With DD-PBE0 on HSE06 geometries, we obtain for Sn on Hf's site next to interstitial Cu in monoclinic HfO2 in P21/c (charge +2, spin 1/2, about C1 symmetry, nucleus: O with 1 Cu at 1.91 Å, 2 Hf at 2.15 to 2.21 Å and 1 Sn at 2.17 Å, 1.91 Å from the atom with the most spin) an isotropic hyperfine interaction with the oxygen-17 nucleus of -31.7 MHz, a ¹⁷O anisotropic hfi parameter (A∥ − a)/2 of -17.1 MHz and a net spin within the atom's Voronoi cell of 0.093 electrons.

With LAK on r2SCAN geometries, we obtain for an O atom (bonded to 1 Ga and 3 Zn; to 1 Ga and 2 Zn without the defect; 3.16 Å from the defect) at interstitial H (charge -1; as H on metal; nearest metals Zn at 1.6 Å, In at 2.6 Å, Zn at 2.7 Å, Ga at 3.1 Å and Zn at 3.1 Å) in amorphous 5:1:6 indium-gallium-zinc oxide (remark: such values missed their lab check; a learned potential made the glass; usually not the lowest form at this charge; includes a lasting rearrangement of the glass) a ¹⁷O quadrupole coupling C_Q (eQV_zz/h) of 2.87 MHz.

With r2SCAN+rVV10, we obtain for the initially bare (110) surface of rutile GeO₂ after exchanging 3.7 oxygen atoms per square nanometer for 2 bromine atoms apiece (1.07 nm² cell) (remark: a rebuilt layer, which a real surface needn't reach; sensitive to the slab's thickness; this coverage is unstable against its neighbours, or a lower structure was missed) an average Bader atomic charge before the modification, for lifted surface Ge bonded to 3 of the added Br of 2.56 e and a mean q_Bader(Ge) after modification, lifted surface Ge bonded to 3 added Br atoms of 1.83 e.

Calculations on the reaction Ti(N(CH3)2)2Cl2* → Ti(N(CH3)2)Cl2* + N(CH3)2* on Si-terminated C54-TiSi2(111) precovered with 8.8 Si per nm² (1.36 nm² cell) with rev-vdW-DF2 (remark: this method missed its lab check on clean surfaces' barriers; DFT didn't follow the whole path) yield an intrinsic activation energy of the surface step, from the adsorbed reactant of 0.27 eV and a TS energy vs. gas-phase reactant of -0.59 eV.

Calculations on a surface Ti atom (bonded to 3 N, and to 2 F of the adsorbate; 0.9 Å above the adsorbate-free surface's top heavy atom) beside reacted SF6 (split into F4S (with no bond to the surface) and 2 × F (on Ti)) on NH/TiN(111) (1 ML, bulk-continuation N sites) (coverage 1.08 per nm²) with PBEsol ΔSCF on r2SCAN+rVV10 geometries (remark: its lab check passed, but had no case like this; an idealized termination; other products may be lower) yield a Ti 2p3/2 CLS relative to the substrate component of 1.22 eV.

With HSE06 on r2SCAN+rVV10 geometries, we obtain for polar orthorhombic HfO₂ (No. 29) with 1.56% of the anions replaced by C and 1.56% of the O sites vacant to balance charge (stress-free, Hf32CO62 cell) (remark: not checked against measurements) a calculated bandgap (counting any defect levels) of 3.82 eV.

Calculations on the band of the O-H stretch of hydrogen-bonded OH bonded to three In (one mode per cell) at the reacting site after the step O-H* + HfCl4 → O-HfCl3* + HCl on (111)-oriented bixbyite In₂O₃ with a hydroxylated surface (bridging OH: 3.4 nm⁻²) (1.8 nm² cell) with GGA-PBEsol (remark: such values missed their lab check in r2SCAN+rVV10; the product may have lower forms) yield a harmonic vibrational wavenumber ν̃ of 3307 cm-1.

With r2SCAN on HSE06 geometries, we obtain for a defect pair of F on the O site and the O vacancy (F_O–V_O) in A-La₂O₃ (charge -2, spin 3/2, on the O site with 6 La at a mean 2.73 Å and the O site with 4 La at a mean 2.39 Å, about Cs symmetry, nucleus: La with 6 O at 2.31 to 2.73 Å and 1 F at 2.96 Å, 3.83 Å from the atom with the most spin) (remark: hardly checked against measurements for such a metal; the ground state is unsure; the orbital term is left out, and may be large; the isotropic part lacks core polarization) an isotropic part of the ¹³⁹La hyperfine tensor of 81.4 MHz and a ¹³⁹La dipolar hyperfine term A_dip (A∥ = A_iso + 2A_dip) of 8.07 MHz.

Calculations on an O atom (in O3Ru; bonded to Ru, and to Si and Ge of the surface; one of 2 alike) of reacted RuO4 (split into ORu (on Ge and Si), 2 × O (on Ge and Si) and O (on Si)) on clean Si₀.₅Ge₀.₅(100)-p(2×2) with buckled dimers (coverage 0.82 per nm²) with HSE06 ΔSCF on r2SCAN+rVV10 geometries (remark: its lab check passed, but had no case like this; one random arrangement of the alloy; other products may be lower) yield an O 1s core-level binding energy (CLBE, from the surface's pre-adsorption vacuum level, aligned to one measured peak) of 535.23 eV.

With PBE0-D3(BJ)//ωB97X-D3(BJ), we obtain for the gas-phase oxidative addition Pt(CH3)2(cod) + HBr → PtH(CH3)2(cod)Br (cod: 1,5-cyclooctadiene) (remark: the same calculation in ωB97M-V missed its lab check on activation energies) a 298 K activation enthalpy for the singlet channel measured from the separated-reactant asymptote of 59.3 kJ mol⁻¹.

Calculations on the reaction O-H* + BCl3 + NMe3 → O-BCl2* + NMe3·HCl (first ligand exchange) on α-cristobalite SiO₂(101) slab with 4.9 single Si–OH groups per square nanometer of surface (1.63 nm² cell) with r2SCAN+rVV10 (remark: other bonds change too) yield a ΔZPE (adsorbed reactants → transition state) of -0.10 eV, a ΔZPE (separated reactants → transition state) of 0.07 eV and a ΔZPVE from isolated reactants to isolated products of 0.04 eV.

With r2SCAN+rVV10, we obtain for the reaction SiH(NMe2)3 → SiH(NMe2)2* + NMe2* (dissociative adsorption) on clean (1̄11) face of m-ZrO₂ (1.33 nm² cell) a highest occupied orbital energy E_HOMO of the unreacted slab (vacuum level at zero) of -6.88 eV, a lowest unoccupied orbital energy of the unreacted slab on the vacuum scale of -2.72 eV and a Δμ_z (outward), adsorbed-product state minus pre-step surface of 0.52 e Å.

With PBEsol on r2SCAN+rVV10 geometries, we obtain for a wurtzite-phase AlN(0001) film with top and bottom RuAl(110) electrodes shorted together (8 cation planes thick, CsCl-type RuAl strained to fit the film, abrupt single-domain model, polarized from bottom to top, with one N moved from the film's outermost layer into the electrode at the bottom interface, one per 83 Å², neutral cell) (remark: not checked against measurements; the electrode is strained by up to 6.2%) an energy to transfer that N atom into the electrode of 1.91 eV.

Calculations on a defect pair of B on the Al site and a H interstitial defect (B_Al–Hᵢ) in AlN (charge 0, spin 1/2, about Cs symmetry, nucleus: Al with 4 N at 1.89 to 1.96 Å, 3.28 Å from the atom with the most spin) with r2SCAN on HSE06 geometries (remark: this charge is never the stable one; the isotropic part lacks core polarization) yield an isotropic ²⁷Al HFCC of 72.7 MHz and a ²⁷Al dipolar hyperfine coupling b (A_∥ = a_iso + 2b) of 3.30 MHz.

Calculations on an In atom (with a share of the trapped electrons; neighbours O at 2.14, 2.22 and 2.29 Å; nearest metal In at 2.98 Å; 1.41 Å from the defect) at an O vacancy (charge 0; the missing O was bonded to 2 In and 1 Ga; nearest metals In at 1.4 Å, In at 2.3 Å, Ga at 2.4 Å, In at 3.1 Å and Zn at 3.2 Å) in amorphous InGaZnO4 (cooled at 3 K/ps) with r²SCAN (remark: not checked against measurements; a learned potential made the glass; with the core hole its sign may differ) yield an initial-state indium 1s core-electron binding energy minus its mean value in the film without defects of 0.39 eV and an initial-state indium 1s core-electron binding energy minus that of the same atom without the defect of -0.04 eV.

Calculations on an O atom (bonded to 2 Ga and 2 Zn; 2.44 Å from the defect) at interstitial H (charge -1; as H on metal; nearest metals Ga at 1.7 Å, Zn at 1.8 Å, Ga at 2.2 Å, Zn at 3.0 Å and Ga at 3.1 Å) in amorphous ternary oxide containing gallium and zinc in a mole ratio of 2 to 1 with HSE06 on r2SCAN geometries (remark: such values missed their lab check; a learned potential made the glass; usually not the lowest form at this charge) yield a ¹⁷O quadrupole coupling C_Q (eQV_zz/h) of -3.56 MHz.